Compound & Symmetry & Method & Result \\
\hline
MnRb2GeI6 & P1 & r²SCAN+U+rVV10 & electron mass 13° off the [10−1] direction 0.37 m0; electron mass 26° off the [101] direction 1.3 m0; electron effective mass at 18° from the b axis 2.1 m0 \\
Y4MgV3O12 & P-1 & r²SCAN+U & electron effective mass along c 6.3 m0; effective mass of electrons in the [110] direction 28 m0 \\
GaAtBr & P1 & r²SCAN+rVV10 & electron mass 3° off the [011] direction 0.25 m0; conduction-band effective mass 3° off the bc-plane normal 0.38 m0; electron mass 2° off the [01−1] direction 0.53 m0 \\
Sr2ZnN2 & I4/mmm & r²SCAN & in-plane electron effective mass m*ab 0.67 m0; electron effective mass along c 0.23 m0 \\
Nd(HCO2)3 (neodymium formate) & R3m & r²SCAN & in-plane electron effective mass m*ab 1.3 m0; electron effective mass along c 1.6 m0 \\
ZrTl2Br4Cl2 & C2/m & r²SCAN+rVV10 & electron m* (∥ b) 0.99 m0; electron mass 17° off the c-axis 1.4 m0; conduction-band effective mass 17° off the bc-plane normal 6.6 m0 \\
InTl2NaCl6 & I4/m & r²SCAN+rVV10 & in-plane electron effective mass m*ab 0.84 m0; electron effective mass along c 0.68 m0 \\
Cs3Sn2Br4Cl3 & Immm & r²SCAN+rVV10 & electron m* (∥ b) 0.072 m0; electron effective mass along a 0.97 m0 \\
Mo2MnCsO8 & C2/m & r²SCAN+U & electron m* (∥ b) 19 m0; electron effective mass along a 38 m0 \\
CoCuAg2F6 & P2_1/c & r²SCAN+U & electron m* (∥ b) 2.6 m0; electron mass 14° off the [10−1] direction 2.8 m0; electron mass 20° off the [101] direction 5.3 m0 \\
beta-Cu2HgI4 & I-42m & r²SCAN+rVV10 & in-plane electron effective mass m*ab 0.24 m0; electron effective mass along c 0.40 m0 \\
C3H7ClN8 & P-1 & r²SCAN+rVV10 & effective mass mn* for electrons 11° away from the a axis 2.3 m0; effective electron mass at 18° to the b* axis 12 m0; effective mass of electrons at an angle of 16° to the normal of the ab plane 20 m0 \\
WMoTe3Se & P-6m2 & r²SCAN+rVV10 & in-plane electron effective mass m*ab 0.31 m0 \\
C12H15ClN2OS & P-1 & r²SCAN+rVV10 & effective mass mn* for electrons 5° away from the a axis 6.5 m0; electron effective mass at 17° from the b axis 25 m0 \\
AcCaLiSe3 & P2_1/m & r²SCAN+rVV10 & electron m* (∥ b) 0.34 m0; effective mass mn* for electrons 4° away from the a axis 0.37 m0; effective mass of electrons at an angle of 4° to the normal of the ab plane 4.3 m0 \\
MoSc3Na3O8 & C2/m & r²SCAN+U & electron m* (∥ b) 1.2 m0; electron effective mass along c 6.0 m0 \\